tetragonal CdPt2Cr [P4/mmm, tetragonal] by HISS => electronic DOS in a window of about ±0.4 eV centered on the Fermi energy 0.488 states/eV per atom, maximum local spin moment 3.547 μB
tetragonal Au3BaGe [I4mm, tetragonal] by PET-MAD-S 1.6 (machine-learned potential) => cell volume per atom 23.5 Å^3/atom
orthorhombic MoTiHf4 [Amm2, orthorhombic], under 2 GPa by DFT-PBEsol => electronic DOS in a window of about ±0.2 eV centered on the Fermi energy 1.248 states/eV per atom
tetragonal NiSr2O4 [I4/mmm, tetragonal], collinear AFM, moments changing sign from one (101) plane to the next by DFT-r2SCAN => electronic DOS in a window of about ±0.4 eV centered on the Fermi energy 0.830 states/eV per atom, spin polarisation near the Fermi level -13.98 %, maximum local spin moment 0.421 μB
monoclinic PtZrHfSe6 [Cm, monoclinic] by r²SCAN+rVV10 => unit cell dimension a 14.15 Å, b lattice parameter 3.745 Å, c lattice constant 8.571 Å, density ρ 7.175 g/cc, mean NN distance 2.579 Å, lattice parameter β (conventional cell) 107.0 °
orthorhombic RhCrZr2 [Cmmm, orthorhombic] by MACE-MPA-0 (machine-learned potential) => cell volume per atom 17.5 Å^3/atom
trigonal NbZrLaO6 [P-31c, trigonal] by DFT-PBEsol (remark: doubtful) => hole effective mass (harmonic mean over directions) 1.811 m_e
cubic Cu3MnTe4 [P-43m, cubic] by PET-OMat-S (machine-learned potential) (remark: without LO-TO splitting) => top zone-centre optical mode 218 cm^-1
tetragonal GaPt2CaSi [P4/nmm, tetragonal] by DFT-r2SCAN => electronic DOS in a window of about ±0.2 eV centered on the Fermi energy 0.521 states/eV per atom
monoclinic Zn2Sb2O7 [C2/m, monoclinic], ε_[001] = -1.2%, uniaxial by AK13 => hole effective mass (harmonic mean over directions) 3.089 m_e
hexagonal Pd2Ge3 [P63/mmc, hexagonal] by DFT-HSE06 => lowest zone-center optical phonon frequency (negative if imaginary) 34.81 cm^-1
tetragonal NbRb2O3F [I4mm, tetragonal] by DFT-PBEsol => cell volume per atom 16.4 Å^3/atom